First-principles data

| Formula | Symmetry | Case | Theory | Remark | Formation energy per atom [eV atom⁻¹] | observed |
|---|---|---|---|---|---|---|
| cubic SnPb3Te4 | Pm-3m, cubic | - | MACE-MPA-0 (machine-learned potential) | - | -0.4 | - |
| monoclinic GeBiSbTe4 | C2/m, monoclinic | - | PET-MAD-S 1.6 (machine-learned potential) | - | 0.0 | - |
| orthorhombic Ga3As2Sb | Imm2, orthorhombic | - | PET-OMAD-S (machine-learned potential) | - | -0.2 | - |
| monoclinic In4Se3S | C2/m, monoclinic | free-standing 2D crystal, 1 ML | LDA | doubtful: it includes the strain energy of another functional's geometry | -0.5 | - |
| monoclinic SnBiSbTe4 | C2/m, monoclinic | - | rev-vdW-DF2 | - | -0.2 | - |
| TiPtSiGe | Pmn21 | - | r2SCAN | doubtful: it includes the strain energy of another functional's geometry | -0.6 | - |
| Li2La2In11Ga | Fmm2 | - | PET-OMat-S (machine-learned potential) | - | -0.3 | - |
| cubic YSc3Cu4 | Im-3m, cubic | - | PET-MAD-S 1.6 (machine-learned potential) | - | -0.3 | - |
| orthorhombic InGa2Sb3 | Imm2, orthorhombic | - | PBE+D3(BJ) | doubtful: it includes the strain energy of another functional's geometry | -0.1 | - |
| chalcopyrite cadmium germanium arsenide | - | - | MACE-MPA-0 (machine-learned potential) | - | -0.1 | formation enthalpy -64.8 kJ/mol |
| tetragonal Al3PAs2 | I-4m2, tetragonal | - | revPBE | doubtful: it includes the strain energy of another functional's geometry | -0.5 | - |
| monoclinic cesium dihydrogen phosphate | P21/m, monoclinic | - | r2SCAN | - | -2.0 | formation enthalpy -374 kcal/mol, or -2.027 eV/atom (298 K) |
| tetragonal copper(I) tetraiodomercurate(II) | - | - | LDA | - | -0.5 | - |
| tetragonal InSn3 | I4/mmm, tetragonal | - | PET-OMAD-S (machine-learned potential) | - | 0.0 | - |
| trigonal Ga6As2PSb3 | P31m, trigonal | - | MACE-MPA-0 (machine-learned potential) | - | -0.2 | - |
| Sc3HfZr2FeTe2 | Pm | - | MACE-MPA-0 (machine-learned potential) | - | -0.6 | - |